Calculated properties

Compound	Symmetry	Case	Method	Remark	Result
YMnC	P42/mmc	-	PET-OMat-S (machine-learned potential)	not the ground state	atomic volume 16.2 Å³ per atom
C14H24N2NiO15P4	C2/c, monoclinic	at 1 GPa	r²SCAN+rVV10	-	largest N–ligand distance in the first coordination shell 1.347 Å; dilatation ΔV/V -3.974 %
Mg4Sn3 intermetallic	Immm, orthorhombic	at 1 GPa	r2SCAN	-	crystallographic density D_x 4.711 g cm⁻³; nearest-neighbor distance averaged over all atoms 3.107 Å; dilatation ΔV/V -1.940 %
Sr2Ba2Sb2O	I4/mmm, tetragonal	-	N12	-	formation enthalpy -1.44 eV atom⁻¹
ordered Hg0.5Cd0.5S0.75Te0.25	Cm, monoclinic	using the Hg2Zn2S3Te cell parameters	PBEsol	doubtful: the cells may differ in a second way, such as a distortion that only some of them made, so their differences needn't come from the stated change	calculated band-gap energy 0.00 eV
CS2	P42/mnm	+1.5% biaxial strain in the (001) plane	LDA	-	calculated band-gap energy 2.44 eV
Sc3Hf2ZrIr6 intermetallic	Cmmm, orthorhombic	-	r2SCAN	-	formation enthalpy -1.04 eV atom⁻¹
CaAg2AlSe4 (calcium silver aluminum selenide)	I222, orthorhombic	-	optB86b-vdW	-	density of states within about 0.2 eV of the Fermi energy 0.309 states/eV per atom